Relaxed structures from a DFT study of the reaction Si3H8* → SiH3SiH2* + SiH3* on Si-terminated tetragonal MoSi2(112) precovered with 4.0 N(CH3)2 per nm²

They can include metastable forms and reference structures, such as a clean host or a free molecule. Learned potentials proposed many of the starting structures, and made any amorphous part.

A slab (C10H30Mo24N5Si60), relaxed in rev-vdW-DF2 with the first 48 atoms held:
129
Lattice="12.8556 0 0 -3.222 9.6417 0 0 0 30" pbc="T T F"
Si 3.178 3.18 6
Si 9.606 3.18 6
Si -0.039 6.394 6
Si 6.389 6.394 6
Si 3.172 9.608 6
Si 9.6 9.608 6
Si 5.609 2.397 6.673
Si 12.036 2.397 6.673
Si 2.392 5.611 6.673
Si 8.82 5.611 6.673
Si -0.825 8.825 6.673
Si 5.603 8.825 6.673
Mo 1.581 1.583 7.321
Mo 8.009 1.583 7.321
Mo 4.793 4.797 7.321
Mo 11.22 4.797 7.321
Mo 1.576 8.011 7.321
Mo 8.004 8.011 7.321
Si 3.982 0.769 7.968
Si 10.41 0.769 7.968
Si 0.765 3.983 7.968
Si 7.193 3.983 7.968
Si 3.977 7.197 7.968
Si 10.404 7.197 7.968
Si 3.196 3.199 8.641
Si 9.624 3.199 8.641
Si -0.02 6.413 8.641
Si 6.407 6.413 8.641
Si 3.191 9.627 8.641
Si 9.619 9.627 8.641
Mo 5.597 2.385 9.289
Mo 12.024 2.385 9.289
Mo 2.38 5.599 9.289
Mo 8.808 5.599 9.289
Mo -0.836 8.813 9.289
Mo 5.591 8.813 9.289
Si 1.57 1.571 9.937
Si 7.997 1.571 9.937
Si 4.781 4.785 9.937
Si 11.209 4.785 9.937
Si 1.564 7.999 9.937
Si 7.992 7.999 9.937
Si 4 0.787 10.609
Si 10.428 0.787 10.609
Si 0.784 4.001 10.609
Si 7.212 4.001 10.609
Si 3.995 7.215 10.609
Si 10.423 7.215 10.609
Mo 9.624 3.193 11.248
Mo 6.401 6.412 11.237
Mo 3.192 9.624 11.247
Mo 3.198 3.198 11.253
Mo -0.019 6.413 11.258
Mo 9.614 9.63 11.264
Si 5.617 8.831 11.84
Si 5.62 2.394 11.864
Si 12.036 2.411 11.873
Si 2.389 5.616 11.863
Si 8.834 5.618 11.862
Si -0.823 8.833 11.877
Si 4.786 4.79 12.735
Si 1.575 8.002 12.746
Si 1.589 1.577 12.763
Si 7.988 1.587 12.75
Si 11.209 4.783 12.799
Si 8.004 8.005 12.754
Mo 4.018 0.794 13.134
Mo 7.223 4.025 13.122
Mo 4.007 7.222 13.143
Mo 10.421 7.216 13.135
Mo 10.44 0.805 13.157
Mo 0.806 4.013 13.152
Si 3.189 3.147 13.835
Si 9.576 3.174 13.834
Si -0.044 6.37 13.836
Si 6.367 6.383 13.805
Si 3.129 9.603 13.844
Si 9.633 9.589 13.847
Si 5.605 8.898 14.286
Si -0.685 2.39 14.494
Si 5.638 2.541 14.467
Si 2.544 5.576 14.487
Si 8.78 5.744 14.487
Si -0.643 8.745 14.505
N 5.792 2.36 16.204
N 11.935 2.436 16.234
H 7.874 2.718 16.188
N 2.663 5.533 16.223
N 8.609 5.891 16.214
H -0.713 4.537 16.28
H 3.841 7.274 16.322
N -0.66 8.769 16.261
H 1.457 0.928 16.36
H 1.575 3.738 16.444
H 6.757 4.88 16.367
H 10.343 7.068 16.355
H 11.491 0.385 16.474
H 3.791 1.808 16.512
H 0.578 7.075 16.484
H 7.406 1.089 16.757
C 7.12 2.164 16.767
C -1.2 3.729 16.847
C 11.27 1.354 16.943
H 10.166 1.481 16.945
H 10.565 3.937 16.861
C 1.81 0.115 17.012
H 4.974 0.553 16.97
C 4.78 1.647 16.959
C 7.43 5.505 16.97
C 3.474 6.472 16.978
C 9.51 6.724 16.984
C 2.138 4.461 17.051
C 0.028 7.806 17.096
H 6.87 6.404 17.3
H 4.348 5.964 17.432
H 8.982 7.615 17.379
H -2.3 9.305 17.497
H 2.962 3.926 17.561
H 2.429 0.561 17.812
H 7.151 2.513 17.814
H 1.464 4.86 17.833
H 2.887 6.928 17.798
H -0.675 7.253 17.751
H 0.763 8.309 17.756
H -0.831 3.753 17.889
H 7.714 4.938 17.876
H 9.92 6.17 17.852
H 11.613 1.324 17.993
H 4.76 2.004 18.005
